DFT results

We ran HSE12s on a 2D sheet of NbGeTe₄ (Cmc2₁, #36) (2 monolayers) and found that its computed E_g is 0.00 eV.

We ran mTASK on a 2D sheet of Cu₂CrS₄ (P4̄2m, #111) (2 monolayers) and found that its computed E_g is 0.51 eV.

When CdInPSe (R3m) is calculated with evGW0@r2SCAN, the computed E_g is 1.39 eV.

When SrCuAs (P6̄m2, #187) is calculated with r2SCAN+SOC, the computed E_g is 0.00 eV.

When MgTi₄N₅ (Immm, #71) is calculated with HSE, the computed E_g is 0.00 eV.

When a (100) slab of NbCuAl (I4mm, #107) (7.2 Å slab) is calculated with BEEF-vdW, the computed E_g is 0.00 eV.

We ran HSE12 on a (100) slab of SrPdCuGe₂ (I4̄m2, #119) (4.3 Å slab) and found that its computed E_g is 0.00 eV.

We ran HSE on a (100) slab of ScCoFeGe₂ (I4̄m2, #119) (3.9 Å slab) and found that its computed E_g is 0.00 eV.